First-principles data

Q: What does r2SCAN meta-GGA give for CsRbIn2I4 (C2)?
A: The ρ is 3.993 g/cm³, the mean nearest-neighbor separation is 3.362 Å, the length of lattice vector a is 10.77 Å, the b-axis length is 10.20 Å, the c is 8.784 Å and the interaxial angle β in the conventional cell is 124.5 degrees.

Task: estimate the r²SCAN+rVV10 result for rhombohedral Pb3Zn2Te5 (#160).
Answer: ρ 7.078 g/cm³, mean nearest-neighbor separation 2.816 Å, length of lattice vector a 4.434 Å, c 57.48 Å and average distance from the Te site to its first coordination shell 2.789 Å

Task: estimate the r2SCAN meta-GGA result for monoclinic BaSr3Mg2As4 (#8).
Answer: ρ 4.157 g/cm³, mean nearest-neighbor separation 2.869 Å, length of lattice vector a 16.71 Å, b-axis length 4.467 Å, c 8.011 Å and interaxial angle β in the conventional cell 90.72 degrees

Q: What does r2SCAN meta-GGA give for cubic NiSnP (#216)?
A: The ρ is 6.692 g/cm³, the mean nearest-neighbor separation is 2.561 Å, the length of lattice vector a is 5.914 Å and the ⟨d_NN⟩ (Sn site, 4-fold coordination) is 2.561 Å.

Task: estimate the r2SCAN meta-GGA result for tetragonal Ca2Li2SeTeF2 (#99).
Answer: ρ 3.809 g/cm³, mean nearest-neighbor separation 2.477 Å, length of lattice vector a 4.036 Å, c 9.061 Å and ⟨d_NN⟩ (Li site, 8-fold coordination) 2.744 Å

Task: estimate the r2SCAN meta-GGA result for KTlS (P3m1).
Answer: ρ 4.767 g/cm³, mean nearest-neighbor separation 2.927 Å, length of lattice vector a 4.253 Å, c 6.127 Å and ⟨d_NN⟩ (K site, 3-fold coordination) 3.065 Å

Task: estimate the HSE06 hybrid DFT result for monoclinic KRbAl2S4 (#6).
Answer: ρ 2.026 g/cm³, mean nearest-neighbor separation 2.502 Å, length of lattice vector a 7.010 Å, b-axis length 5.809 Å, c 7.034 Å and interaxial angle β in the conventional cell 118.6 degrees

Task: estimate the r2SCAN meta-GGA result for tetragonal CaGeC (#129).
Answer: ρ 3.856 g/cm³, mean nearest-neighbor separation 2.055 Å, length of lattice vector a 3.765 Å, c 7.578 Å and average distance from the C site to its first coordination shell 1.802 Å

Q: What does r2SCAN meta-GGA give for monoclinic InGa2Al3As4BiSb (#8)?
A: The ρ is 5.112 g/cm³, the mean nearest-neighbor separation is 2.517 Å, the length of lattice vector a is 15.58 Å, the b-axis length is 4.185 Å, the c is 10.00 Å and the interaxial angle β in the conventional cell is 105.9 degrees.

Task: estimate the r2SCAN meta-GGA result for cubic TaRhCo4 (#216).
Answer: ρ 11.68 g/cm³, mean nearest-neighbor separation 2.490 Å, length of lattice vector a 6.660 Å and ⟨d_NN⟩ (Ta site, 16-fold coordination) 2.792 Å

Task: estimate the r2SCAN meta-GGA result for KCd2InTe4 (I-42m).
Answer: ρ 4.723 g/cm³, mean nearest-neighbor separation 2.883 Å, length of lattice vector a 7.185 Å, c 12.11 Å and average nearest-neighbor distance around Te (CN = 3) 2.859 Å

Q: What does r2SCAN meta-GGA give for Ra2AsPH2 (Pm)?
A: The ρ is 5.526 g/cm³, the mean nearest-neighbor separation is 1.986 Å, the mean nearest-neighbour (NN) separation for arsenic is 1.540 Å and the mean nearest-neighbour (NN) separation for phosphorus is 1.442 Å.

Task: estimate the r²SCAN+D3(BJ) result for rhombohedral CdSnS3 (#148).
Answer: ρ 4.941 g/cm³, mean nearest-neighbor separation 2.543 Å, length of lattice vector a 6.550 Å, c 17.76 Å and ⟨d_NN⟩ (Cd site, 3-fold coordination) 2.557 Å

Task: estimate the r2SCAN meta-GGA result for hexagonal ZrSi2 (#180).
Answer: ρ 4.907 g/cm³, mean nearest-neighbor separation 2.693 Å, length of lattice vector a 5.005 Å, c 6.896 Å and closest interatomic contact involving zirconium 2.740 Å
Experiment gives ZrSi2 (phase not stated) a density of 4.88 g/cm³ (orthorhombic).

Q: What does r2SCAN meta-GGA give for monoclinic Hf2Zr4B3C (#5)?
A: The ρ is 7.686 g/cm³, the mean nearest-neighbor separation is 2.348 Å, the length of lattice vector a is 5.890 Å, the b-axis length is 10.15 Å, the c is 5.881 Å and the interaxial angle β in the conventional cell is 109.6 degrees.

Q: What does r2SCAN meta-GGA give for cubic FeMn (#221) (remark: doubtful)?
A: The ρ is 7.829 g/cm³, the mean nearest-neighbor separation is 2.481 Å, the length of lattice vector a is 2.864 Å and the ⟨d_NN⟩ (Fe site, 8-fold coordination) is 2.481 Å.

Q: What does HSE06 hybrid DFT give for tetragonal NaBGeO4 (#82)?
A: The ρ is 3.524 g/cm³, the mean nearest-neighbor separation is 1.628 Å, the length of lattice vector a is 4.812 Å, the c is 6.934 Å and the ⟨d_NN⟩ (Na site, 4-fold coordination) is 2.281 Å.

Q: What does r2SCAN meta-GGA give for cubic MgAuAgIn (#216)?
A: The ρ is 9.914 g/cm³, the mean nearest-neighbor separation is 2.890 Å, the length of lattice vector a is 6.675 Å and the ⟨d_NN⟩ (Au site, 8-fold coordination) is 2.890 Å.

Task: estimate the r2SCAN meta-GGA result for orthorhombic Fe5Co (#65).
Answer: ρ 8.124 g/cm³, mean nearest-neighbor separation 2.449 Å, length of lattice vector a 4.015 Å, b-axis length 8.588 Å, c 4.009 Å and ⟨d_NN⟩ (Co site, 8-fold coordination) 2.451 Å

Q: What does DFT (PBEsol) give for rhombohedral TlErTe2 (#166) (remark: not the ground state)?
A: The ρ is 7.987 g/cm³, the mean nearest-neighbor separation is 3.131 Å and the ⟨d_NN⟩ (Tl site, 6-fold coordination) is 3.354 Å.
Experiment gives TlErTe2 (R-3m) a density of 7.58 g/cm³ (α-NaFeO2 type, X-ray density).

Task: estimate the DFT (PBEsol) result for triclinic K2I2BrCl (#1).
Answer: ρ 3.232 g/cm³, mean nearest-neighbor separation 3.000 Å and average nearest-neighbor distance around K (CN = 5) 3.219 Å

Task: estimate the r2SCAN meta-GGA result for Ti3AuN (Pm-3m) (+2% biaxial strain in the (001) plane).
Answer: ρ 8.255 g/cm³, mean nearest-neighbor separation 2.232 Å, shortest N–X distance (X in the first shell) 2.023 Å, distance from nitrogen to the furthest atom in its first coordination sphere 2.099 Å and (001) out-of-plane strain -1.725 %

Task: estimate the r2SCAN meta-GGA result for cubic ordered Mo0.75W0.25 (#223).
Answer: ρ 12.27 g/cm³, mean nearest-neighbor separation 2.592 Å, length of lattice vector a 5.035 Å and ⟨d_NN⟩ (Mo site, 14-fold coordination) 2.926 Å

Q: What does r2SCAN meta-GGA give for tetragonal NiAu2In (#123)?
A: The ρ is 14.34 g/cm³, the mean nearest-neighbor separation is 2.851 Å, the length of lattice vector a is 4.043 Å, the c is 4.021 Å and the ⟨d_NN⟩ (Ni site, 12-fold coordination) is 2.854 Å.